Relaxed structures from a DFT study of an Al vacancy near the interface of pseudomorphic Al0.5Ga0.5N on GaN(0001)

They can include metastable forms and reference structures, such as a clean host or a free molecule. Learned potentials proposed many of the starting structures, and made any amorphous part.

A periodic cell (Al79Ga240N320, charge +1), relaxed in HSE06:
639
Lattice="12.7344 11.0283 0 -12.7344 11.0283 0 0 0 25.6158" pbc="T T T"
N 0 1.84 0.731
N -4.778 4.594 0.682
N -1.591 4.597 0.729
N 1.589 4.595 0.686
N 4.777 4.597 0.73
N -6.37 7.351 0.683
N -3.183 7.354 0.727
N -0.003 7.352 0.683
N 3.185 7.354 0.728
N 6.365 7.352 0.682
N -11.142 10.11 0.731
N -7.962 10.108 0.686
N -4.774 10.111 0.728
N -1.595 10.109 0.682
N 1.593 10.111 0.726
N 4.773 10.108 0.681
N 7.96 10.111 0.726
N 11.14 10.108 0.684
N -9.553 12.866 0.678
N -6.365 12.868 0.731
N -3.186 12.866 0.683
N 0.001 12.868 0.726
N 3.181 12.865 0.681
N 6.368 12.868 0.726
N 9.548 12.866 0.683
N -4.778 15.623 0.684
N -1.591 15.625 0.726
N 1.589 15.622 0.682
N 4.776 15.624 0.726
N -3.182 18.382 0.726
N -0.003 18.379 0.683
N 3.185 18.381 0.729
Ga -3.191 3.674 1.339
Ga 3.178 3.674 1.339
Ga -4.781 6.43 1.338
Ga 1.586 6.433 1.34
Ga -6.371 9.186 1.34
Ga -0.006 9.189 1.337
Ga 6.361 9.189 1.337
Ga -7.965 11.945 1.34
Ga -1.597 11.945 1.337
Ga 4.769 11.945 1.336
Ga 11.134 11.944 1.341
Ga 1.596 11.951 1.349
Ga -3.188 14.702 1.338
Ga 3.178 14.701 1.336
Ga -4.781 17.46 1.338
Ga 1.586 17.457 1.339
Ga -0.008 20.214 1.341
Ga 0.003 3.681 1.355
Ga -1.588 6.438 1.352
Ga 4.78 6.439 1.353
Ga -9.546 9.191 1.355
Ga -3.179 9.193 1.351
Ga 3.188 9.195 1.351
Ga 9.554 9.193 1.351
Ga -4.769 11.95 1.353
Ga -11.138 11.951 1.353
Ga 7.962 11.95 1.351
Ga -6.361 14.709 1.355
Ga 0.005 14.707 1.35
Ga 6.371 14.707 1.35
Ga -1.588 17.464 1.351
Ga 4.78 17.463 1.352
N -3.186 3.675 3.297
N 0.001 3.678 3.307
N 3.181 3.675 3.297
N -4.778 6.432 3.296
N -1.591 6.435 3.305
N 1.589 6.433 3.297
N 4.776 6.435 3.306
N -9.55 9.192 3.307
N -6.37 9.19 3.298
N -3.183 9.192 3.305
N -0.003 9.19 3.296
N 3.185 9.192 3.304
N 6.364 9.19 3.296
N 9.552 9.192 3.305
N -11.141 11.949 3.305
N -7.962 11.947 3.297
N -4.774 11.949 3.306
N -1.595 11.947 3.296
N 1.593 11.949 3.303
N 4.773 11.946 3.295
N 7.96 11.949 3.304
N 11.14 11.946 3.298
N -6.366 14.706 3.306
N -3.186 14.704 3.297
N 0.001 14.706 3.304
N 3.181 14.703 3.296
N 6.368 14.706 3.304
N -4.778 17.461 3.297
N -1.591 17.463 3.304
N 1.589 17.461 3.297
N 4.776 17.463 3.305
N -0.003 20.218 3.298
Ga -0.002 1.838 3.935
Ga -4.776 4.596 3.936
Ga -1.594 4.595 3.934
Ga 1.592 4.597 3.938
Ga 4.774 4.595 3.934
Ga -6.367 7.352 3.937
Ga -3.186 7.352 3.933
Ga 0 7.354 3.937
Ga 3.182 7.353 3.934
Ga 6.368 7.354 3.937
Ga -11.145 10.109 3.935
Ga -7.959 10.11 3.938
Ga -4.777 10.109 3.934
Ga -1.592 10.11 3.936
Ga 1.59 10.11 3.932
Ga 4.775 10.111 3.936
Ga 7.957 10.109 3.933
Ga 11.142 10.11 3.938
Ga -9.551 12.867 3.938
Ga -6.369 12.866 3.934
Ga -3.183 12.867 3.937
Ga -0.002 12.866 3.932
Ga 3.184 12.867 3.935
Ga 6.365 12.866 3.932
Ga 9.55 12.867 3.937
Ga -4.775 15.625 3.937
Ga -1.593 15.623 3.933
Ga 1.592 15.623 3.936
Ga 4.773 15.622 3.933
Ga -3.185 18.38 3.933
Ga 0 18.38 3.937
Ga 3.182 18.379 3.934
N -0.001 1.838 5.893
N -4.776 4.596 5.893
N -1.593 4.595 5.892
N 1.591 4.595 5.894
N 4.774 4.595 5.892
N -6.368 7.352 5.893
N -3.185 7.352 5.891
N -0.001 7.353 5.893
N 3.182 7.352 5.892
N 6.366 7.353 5.893
N -11.144 10.11 5.893
N -7.96 10.11 5.894
N -4.777 10.109 5.892
N -1.593 10.11 5.893
N 1.59 10.109 5.891
N 4.775 10.11 5.892
N 7.957 10.109 5.891
N 11.142 10.11 5.894
N -9.552 12.867 5.895
N -6.369 12.866 5.893
N -3.184 12.867 5.893
N -0.001 12.866 5.891
N 3.183 12.867 5.892
N 6.366 12.866 5.891
N 9.55 12.867 5.893
N -4.776 15.624 5.894
N -1.593 15.623 5.891
N 1.591 15.623 5.892
N 4.774 15.623 5.891
N -3.185 18.38 5.891
N -0.001 18.381 5.893
N 3.182 18.38 5.892
Ga -3.185 3.676 6.525
Ga -0.002 3.676 6.526
Ga 3.183 3.677 6.527
Ga -4.776 6.433 6.525
Ga -1.593 6.434 6.525
Ga 1.591 6.434 6.525
Ga 4.774 6.434 6.525
Ga -9.552 9.19 6.526
Ga -6.368 9.19 6.526
Ga -3.185 9.19 6.525
Ga -0.001 9.191 6.525
Ga 3.182 9.191 6.524
Ga 6.366 9.191 6.525
Ga 9.549 9.19 6.525
Ga -11.144 11.947 6.527
Ga -7.96 11.948 6.527
Ga -4.776 11.947 6.525
Ga -1.592 11.948 6.525
Ga 1.59 11.947 6.524
Ga 4.774 11.948 6.525
Ga 7.957 11.947 6.525
Ga 11.141 11.948 6.526
Ga -6.368 14.705 6.526
Ga -3.184 14.705 6.525
Ga -0.001 14.704 6.524
Ga 3.183 14.704 6.525
Ga 6.365 14.704 6.524
Ga -4.776 17.462 6.525
Ga -1.593 17.461 6.525
Ga 1.591 17.461 6.525
Ga 4.774 17.461 6.525
Ga -0.001 20.218 6.526
N -3.185 3.676 8.482
N -0.002 3.676 8.486
N 3.183 3.676 8.485
N -4.776 6.433 8.482
N -1.594 6.434 8.484
N 1.591 6.434 8.483
N 4.774 6.433 8.485
N -9.552 9.19 8.486
N -6.368 9.19 8.483
N -3.185 9.19 8.484
N -0.001 9.191 8.482
N 3.182 9.191 8.484
N 6.366 9.191 8.482
N 9.549 9.19 8.484
N -11.144 11.947 8.487
N -7.96 11.948 8.485
N -4.777 11.947 8.485
N -1.593 11.947 8.482
N 1.59 11.947 8.484
N 4.774 11.947 8.482
N 7.957 11.947 8.484
N 11.142 11.948 8.483
N -6.369 14.704 8.486
N -3.184 14.705 8.482
N -0.001 14.704 8.484
N 3.182 14.704 8.482
N 6.365 14.704 8.484
N -4.776 17.462 8.482
N -1.593 17.461 8.484
N 1.591 17.461 8.482
N 4.774 17.461 8.484
N -0.001 20.219 8.483
Ga -0.003 1.837 9.117
Ga -4.776 4.596 9.114
Ga -1.596 4.595 9.115
Ga 1.592 4.597 9.114
Ga 4.773 4.596 9.117
Ga -6.368 7.352 9.113
Ga -3.186 7.352 9.116
Ga -0.001 7.354 9.113
Ga 3.181 7.353 9.116
Ga 6.367 7.354 9.113
Ga -11.145 10.108 9.117
Ga -7.959 10.11 9.114
Ga -4.777 10.108 9.116
Ga -1.592 10.11 9.114
Ga 1.589 10.109 9.116
Ga 4.775 10.11 9.114
Ga 7.956 10.109 9.116
Ga 11.141 10.109 9.113
Ga -9.551 12.867 9.115
Ga -6.369 12.866 9.117
Ga -3.183 12.867 9.113
Ga -0.002 12.866 9.116
Ga 3.183 12.867 9.114
Ga 6.364 12.866 9.116
Ga 9.549 12.867 9.113
Ga -4.774 15.625 9.113
Ga -1.594 15.623 9.116
Ga 1.592 15.623 9.114
Ga 4.773 15.622 9.116
Ga -3.186 18.38 9.116
Ga 0 18.38 9.113
Ga 3.181 18.378 9.115
N -0.004 1.836 11.08
N -4.775 4.596 11.072
N -1.598 4.595 11.076
N 1.593 4.597 11.074
N 4.771 4.595 11.08
N -6.367 7.352 11.072
N -3.188 7.351 11.077
N 0 7.354 11.072
N 3.18 7.352 11.077
N 6.369 7.354 11.072
N -11.147 10.108 11.08
N -7.957 10.111 11.074
N -4.779 10.107 11.077
N -1.591 10.111 11.072
N 1.588 10.108 11.077
N 4.776 10.111 11.072
N 7.955 10.108 11.077
N 11.142 10.11 11.071
N -9.55 12.868 11.077
N -6.371 12.864 11.08
N -3.182 12.868 11.071
N -0.004 12.865 11.077
N 3.184 12.867 11.072
N 6.363 12.865 11.077
N 9.55 12.868 11.071
N -4.773 15.626 11.071
N -1.595 15.622 11.077
N 1.593 15.624 11.072
N 4.771 15.621 11.077
N -3.187 18.379 11.077
N 0.001 18.38 11.071
N 3.18 18.377 11.076
Ga -3.189 3.675 11.711
Ga -0.002 3.679 11.696
Ga 3.18 3.676 11.712
Ga -4.779 6.431 11.712
Ga -1.592 6.435 11.701
Ga 1.588 6.436 11.71
Ga 4.776 6.438 11.699
Ga -9.55 9.187 11.696
Ga -6.369 9.187 11.71
Ga -3.182 9.191 11.701
Ga -0.004 9.19 11.712
Ga 3.184 9.193 11.702
Ga 6.363 9.19 11.712
Ga 9.55 9.191 11.701
Ga -11.143 11.948 11.702
Ga -7.962 11.945 11.712
Ga -4.772 11.947 11.699
Ga -1.594 11.946 11.712
Ga 1.592 11.949 11.702
Ga 4.771 11.946 11.713
Ga 7.958 11.948 11.701
Ga 11.135 11.945 11.709
Ga -6.364 14.707 11.697
Ga -3.186 14.703 11.711
Ga 0.001 14.705 11.701
Ga 3.18 14.702 11.713
Ga 6.367 14.705 11.701
Ga -4.778 17.461 11.712
Ga -1.592 17.461 11.701
Ga 1.588 17.458 11.712
Ga 4.776 17.46 11.701
Ga -0.006 20.215 11.709
N -3.216 3.659 13.681
N 0.026 3.698 13.652
N 3.153 3.66 13.688
N -4.806 6.415 13.681
N 1.559 6.42 13.68
N -1.564 6.452 13.658
N 4.805 6.456 13.656
N -9.52 9.203 13.652
N -6.396 9.17 13.68
N -3.154 9.208 13.658
N -0.032 9.175 13.681
N 3.213 9.209 13.658
N 6.336 9.175 13.681
N 9.58 9.208 13.658
N -7.99 11.93 13.688
N -1.622 11.93 13.681
N 4.744 11.93 13.681
N 11.107 11.929 13.678
N -11.113 11.965 13.667
N -4.742 11.964 13.656
N 1.622 11.965 13.658
N 7.987 11.965 13.657
N -6.333 14.725 13.653
N -3.214 14.687 13.681
N 0.03 14.721 13.657
N 3.152 14.686 13.681
N 6.396 14.721 13.657
N -4.806 17.446 13.681
N 1.56 17.442 13.681
N -1.563 17.478 13.657
N 4.805 17.477 13.657
N -0.034 20.198 13.679
Al 1.583 4.601 14.249
Al -7.96 10.1 14.249
Ga -0.01 1.845 14.257
Al -4.779 4.593 14.26
Ga -1.595 4.6 14.272
Ga 4.785 4.604 14.261
Al -6.369 7.348 14.259
Ga -3.184 7.354 14.273
Al -0.005 7.355 14.259
Ga 3.184 7.357 14.272
Al 6.367 7.355 14.259
Ga -11.142 10.098 14.257
Ga -4.773 10.11 14.272
Al -1.594 10.11 14.26
Ga 1.593 10.112 14.274
Al 4.773 10.11 14.261
Ga 7.96 10.112 14.273
Al 11.139 10.108 14.259
Al -9.551 12.867 14.252
Ga -6.356 12.872 14.261
Al -3.182 12.867 14.258
Ga 0.003 12.868 14.273
Al 3.181 12.865 14.261
Ga 6.367 12.867 14.273
Al 9.545 12.866 14.258
Al -4.773 15.626 14.258
Ga -1.589 15.624 14.273
Al 1.59 15.62 14.26
Ga 4.776 15.622 14.273
Ga -3.181 18.383 14.273
Al -0.003 18.376 14.259
Ga 3.185 18.376 14.272
N 1.549 4.581 16.148
N -7.994 10.081 16.148
N 0.019 1.862 16.218
N -4.81 4.575 16.158
N -1.568 4.615 16.234
N 4.812 4.617 16.223
N -6.401 7.329 16.157
N -0.037 7.337 16.157
N 6.337 7.337 16.157
N -3.158 7.37 16.234
N 3.21 7.369 16.235
N -11.113 10.115 16.218
N -4.75 10.126 16.235
N -1.627 10.092 16.158
N 1.619 10.126 16.234
N 4.742 10.091 16.159
N 7.988 10.127 16.233
N 11.111 10.092 16.159
N -9.581 12.85 16.181
N -3.214 12.849 16.157
N 3.15 12.847 16.158
N 9.515 12.849 16.157
N -6.332 12.89 16.223
N 0.029 12.883 16.233
N 6.394 12.882 16.233
N -4.804 15.608 16.158
N -1.562 15.639 16.233
N 1.559 15.603 16.158
N 4.803 15.637 16.233
N -3.154 18.398 16.233
N -0.033 18.358 16.157
N 3.212 18.393 16.234
Ga 3.175 3.683 16.748
Al -11.152 11.943 16.726
Ga -7.959 11.938 16.748
Ga -3.197 3.671 16.798
Al -0.002 3.684 16.788
Ga -4.785 6.425 16.799
Al -1.591 6.44 16.795
Ga 1.577 6.437 16.794
Al 4.783 6.444 16.791
Al -9.546 9.185 16.788
Ga -6.374 9.177 16.794
Al -3.179 9.194 16.796
Ga -0.011 9.19 16.799
Al 3.188 9.197 16.796
Ga 6.358 9.189 16.799
Al 9.554 9.194 16.796
Ga -1.598 11.943 16.799
Ga 4.764 11.943 16.801
Ga 11.126 11.943 16.794
Al -4.764 11.95 16.79
Al 1.597 11.951 16.796
Al 7.96 11.951 16.795
Al -6.356 14.712 16.786
Ga -3.189 14.7 16.798
Al 0.006 14.706 16.796
Ga 3.174 14.697 16.801
Al 6.37 14.705 16.796
Ga -4.783 17.461 16.799
Al -1.588 17.462 16.795
Ga 1.581 17.451 16.798
Al 4.78 17.459 16.795
Ga -0.012 20.206 16.794
N -11.368 11.818 18.608
N 0.023 3.702 18.693
N 3.15 3.979 18.675
N -1.562 6.458 18.692
N 4.819 6.479 18.689
N -9.518 9.197 18.693
N -3.148 9.21 18.692
N 3.217 9.215 18.692
N 9.583 9.211 18.692
N -7.715 11.768 18.675
N -4.716 11.964 18.689
N 1.627 11.968 18.692
N 7.986 11.968 18.691
N -6.323 14.732 18.69
N 0.034 14.723 18.692
N 6.399 14.722 18.692
N -1.562 17.476 18.691
N 4.81 17.474 18.693
N -3.22 3.657 18.761
N -4.802 6.406 18.76
N 1.544 6.447 18.759
N -6.381 9.143 18.759
N -0.036 9.184 18.76
N 6.337 9.181 18.761
N -1.617 11.931 18.76
N 4.741 11.93 18.761
N 11.089 11.929 18.759
N -3.212 14.686 18.761
N 3.151 14.684 18.762
N -4.805 17.449 18.761
N 1.558 17.437 18.761
N -0.043 20.181 18.759
Al -4.785 4.587 19.331
Ga -1.606 4.612 19.334
Al -6.365 7.324 19.332
Ga -3.18 7.359 19.332
Al -0.022 7.372 19.332
Ga 3.19 7.37 19.332
Al 6.373 7.368 19.332
Ga -4.761 10.109 19.332
Al -1.599 10.112 19.331
Ga 1.599 10.119 19.332
Al 4.769 10.111 19.331
Ga 7.967 10.119 19.332
Al 11.131 10.103 19.33
Al -3.17 12.867 19.332
Ga 0.013 12.871 19.332
Al 3.177 12.862 19.331
Ga 6.369 12.87 19.332
Al 9.526 12.865 19.331
Al -4.764 15.632 19.331
Ga -1.58 15.625 19.332
Al 1.586 15.614 19.331
Ga 4.782 15.62 19.332
Ga -3.173 18.388 19.332
Al -0.012 18.359 19.331
Ga 3.19 18.36 19.334
Ga -0.056 1.877 19.358
Ga 4.847 4.647 19.353
Al 1.512 4.652 19.356
Ga -11.138 10.042 19.358
Al -7.951 10.013 19.356
Ga -6.289 12.905 19.354
N -4.812 4.573 21.224
N 1.545 4.583 21.232
N -6.402 7.326 21.225
N -0.041 7.337 21.225
N 6.336 7.337 21.224
N -7.995 10.076 21.232
N -1.629 10.092 21.224
N 4.74 10.09 21.224
N 11.107 10.089 21.224
N -3.214 12.848 21.224
N 3.148 12.846 21.224
N 9.51 12.848 21.224
N -4.81 15.605 21.224
N 1.557 15.602 21.224
N -0.036 18.355 21.224
N 0.018 1.859 21.301
N -1.564 4.614 21.295
N 4.816 4.622 21.298
N -3.156 7.37 21.294
N 3.213 7.371 21.293
N -11.116 10.115 21.301
N -4.747 10.127 21.293
N 1.621 10.128 21.293
N 7.99 10.129 21.293
N -6.325 12.89 21.298
N 0.031 12.884 21.294
N 6.395 12.884 21.294
N -1.561 15.64 21.294
N 4.804 15.639 21.294
N -3.152 18.398 21.293
N 3.213 18.396 21.295
N -9.582 12.849 21.481
Ga -3.199 3.671 21.868
Al -0.005 3.684 21.882
Ga 3.174 3.733 21.875
Ga -4.784 6.423 21.867
Al -1.591 6.44 21.868
Ga 1.575 6.448 21.872
Al 4.785 6.454 21.871
Al -9.547 9.183 21.882
Ga -6.365 9.17 21.872
Al -3.177 9.193 21.866
Ga -0.012 9.191 21.866
Al 3.188 9.199 21.866
Ga 6.357 9.191 21.866
Al 9.552 9.193 21.866
Al -11.197 11.917 21.886
Ga -7.916 11.912 21.875
Al -4.754 11.948 21.872
Ga -1.597 11.943 21.866
Ga 4.763 11.943 21.864
Ga 11.112 11.937 21.872
Al 1.597 11.951 21.866
Al 7.958 11.951 21.867
Al -6.353 14.714 21.88
Ga -3.19 14.7 21.867
Al 0.006 14.706 21.866
Ga 3.173 14.696 21.865
Al 6.37 14.706 21.866
Ga 1.58 17.449 21.867
Ga -4.783 17.46 21.866
Al -1.589 17.461 21.867
Al 4.78 17.459 21.868
Ga -0.025 20.198 21.871
N -3.218 3.657 23.823
N 0.033 3.698 23.768
N 3.15 3.667 23.829
N -4.809 6.413 23.823
N 1.556 6.417 23.824
N -1.558 6.455 23.761
N 4.811 6.457 23.762
N -9.516 9.209 23.768
N -6.4 9.168 23.825
N -3.149 9.211 23.76
N -0.035 9.173 23.822
N 3.218 9.211 23.759
N 6.333 9.172 23.822
N 9.585 9.211 23.759
N -7.985 11.924 23.829
N -1.626 11.929 23.823
N 4.741 11.928 23.822
N 11.106 11.928 23.825
N -11.116 11.963 23.77
N -4.739 11.968 23.762
N 1.627 11.968 23.76
N 7.993 11.968 23.76
N -6.331 14.726 23.767
N -3.218 14.685 23.823
N 0.035 14.725 23.76
N 3.149 14.685 23.822
N 6.402 14.725 23.76
N -4.81 17.443 23.822
N 1.557 17.441 23.823
N -1.558 17.481 23.76
N 4.81 17.481 23.761
N -0.036 20.197 23.825
Ga -0.005 1.846 24.403
Al -4.781 4.592 24.401
Ga -1.592 4.602 24.397
Al 1.582 4.6 24.409
Ga 4.787 4.606 24.402
Al -6.371 7.346 24.403
Ga -3.18 7.356 24.393
Al -0.007 7.354 24.403
Ga 3.189 7.36 24.395
Al 6.365 7.354 24.402
Ga -11.139 10.102 24.403
Al -7.961 10.099 24.409
Ga -4.768 10.111 24.396
Al -1.596 10.109 24.401
Ga 1.597 10.114 24.392
Al 4.771 10.109 24.4
Ga 7.964 10.114 24.392
Al 11.136 10.106 24.404
Al -9.554 12.865 24.398
Ga -6.353 12.872 24.402
Al -3.184 12.865 24.402
Ga 0.006 12.87 24.392
Al 3.179 12.864 24.399
Ga 6.37 12.87 24.392
Al 9.542 12.865 24.403
Al -4.775 15.624 24.404
Ga -1.585 15.626 24.393
Al 1.588 15.619 24.4
Ga 4.78 15.624 24.392
Ga -3.178 18.384 24.393
Al -0.005 18.374 24.403
Ga 3.189 18.377 24.397
